DFT results

ZnGaAlS₄ in I4̄, Bi atom occupying a Zn lattice site, 1 out of 5 by LDA → net spin magnetization integrated over the cell 1 μB, max. atomic spin moment ms 0.665 μB
MgZnIn₄O₈ in R3m, Cd atom occupying an In lattice site (4-fold site), 25% Cd substitution by LDA → net spin magnetization integrated over the cell 0.991 μB, max. atomic spin moment ms 0.136 μB
InGaAl2N4 in I-4, neutral Ga vacancy, 32-atom cell by PBEsol (remark: doubtful: the cell, or its vacuum, may be too small for this result) → net spin magnetization integrated over the cell 0.999 μB, max. atomic spin moment ms 0.161 μB
Sc₃InAl₄N₈ in Pm, O atom occupying a N lattice site (site 3 of 8), 4.17% O substitution by r2SCAN → net spin magnetization integrated over the cell 1 μB, max. atomic spin moment ms 0.111 μB
Ba₂LaTaO₆ in C2/m, Cs atom occupying a Ba lattice site, 1 out of 8 by TASK → net spin magnetization integrated over the cell 0.999 μB, max. atomic spin moment ms 0.063 μB
Ga₇Te₁₀ in R32, Fe atom occupying a Te lattice site (site 1 of 5), 1 out of 20 by TASK → net spin magnetization integrated over the cell 2 μB, max. atomic spin moment ms 2.752 μB
MgSc₂SnN₄ in Pmm2, Cd atom occupying a Sc lattice site (site 1 of 2), 1 out of 8 by r2SCAN (remark: doubtful: the moment doesn't fit the electron count, so bands are partly filled on this k-mesh) → net spin magnetization integrated over the cell 0.701 μB, max. atomic spin moment ms 0.162 μB
CdAl₄P₄Se in R3m, Sb atom occupying a Se lattice site, 1 out of 4 by r²SCAN+rVV10 (remark: doubtful: the moment doesn't fit the electron count, so bands are partly filled on this k-mesh) → net spin magnetization integrated over the cell 0.778 μB, max. atomic spin moment ms 0.221 μB
rhombohedral BiFeO₃, P atom occupying a Fe lattice site, 1 out of 6 by r²SCAN+rVV10 → net spin magnetization integrated over the cell 3.02 μB, max. atomic spin moment ms 3.892 μB
Pb₆Sn₂S₇Se in Pmmm, Cu atom occupying a Sn lattice site, 1 out of 4 by N12 (remark: doubtful) → net spin magnetization integrated over the cell 0.332 μB, max. atomic spin moment ms 0.081 μB
Sc₂InGaN₄ in R3m, Hg atom occupying an In lattice site, 1 out of 4 by BEEF-vdW → net spin magnetization integrated over the cell 0.951 μB, max. atomic spin moment ms 0.120 μB
spinel GeCu₂O₄ in I4₁/amd, Ir atom occupying a Cu lattice site, 1 out of 8 by LDA (remark: doubtful) → net spin magnetization integrated over the cell 0.257 μB, max. atomic spin moment ms 0.447 μB